Simulation summary

SCAN run on S3 Se3 Ti1 V2 (space group P3m1, trigonal) (remark: doubtful: it includes the strain energy of another functional's geometry) finished: formation energy = -1.06 eV/atom
HSE06 run on C1 Si5 (space group P3m1, trigonal) finished: formation energy = 0.29 eV/atom
LDA run on Ag1 In2 Li1 Se4 (space group I4̄, tetragonal) (remark: doubtful: it includes the strain energy of another functional's geometry) finished: formation energy = -0.58 eV/atom
MACE-MPA-0 (machine-learned potential) run on W5Ru3 (space group P4/mmm) finished: formation energy = 0.24 eV/atom
revTPSS run on Ce1 Os1 Si3 (space group I4mm, tetragonal) finished: formation energy = -0.70 eV/atom
PET-MAD-S 1.6 (machine-learned potential) run on Ba1 Mg1 Te3 Zn1 (space group Cmcm, orthorhombic) finished: formation energy = -1.09 eV/atom
SevenNet-0 (machine-learned potential) run on GeO2 (space group C2/m) finished: formation energy = -1.63 eV/atom [measured: GeO2 (phase not stated): formation enthalpy -580 kJ/mol, or -2 eV/atom (298 K)]
PBEsol run on C1 Hf2 N2 Ti1 (space group Imm2, orthorhombic) finished: formation energy = -1.61 eV/atom
MACE-MPA-0 (machine-learned potential) run on Al1 Co2 Pt1 (space group I4̄m2, tetragonal) finished: formation energy = -0.39 eV/atom
LDA run on Mo1 Pt2 W1 (space group P4/mmm, tetragonal) finished: formation energy = -0.25 eV/atom
PET-MAD-S 1.6 (machine-learned potential) run on Mo6RuAlC4 (space group P-6m2) finished: formation energy = -0.02 eV/atom
RPA@r²SCAN run on Nb5Cr (space group Cmmm) finished: formation energy = 0.05 eV/atom
HSE06 run on Nb1 Ru1 V1 (space group I4mm, tetragonal) finished: formation energy = -0.35 eV/atom
r²SCAN run on Cd2 Cs2 S1 Se2 (space group C2/m, monoclinic) finished: formation energy = -1.11 eV/atom
LDA run on Au1 Ni1 Y1 Zn1 (space group R3m, rhombohedral) (remark: doubtful: it includes the strain energy of another functional's geometry) finished: formation energy = -0.50 eV/atom
HSE06 run on MgTaIr2 (space group I4/mmm) (remark: doubtful: it includes the strain energy of another functional's geometry) finished: formation energy = -0.76 eV/atom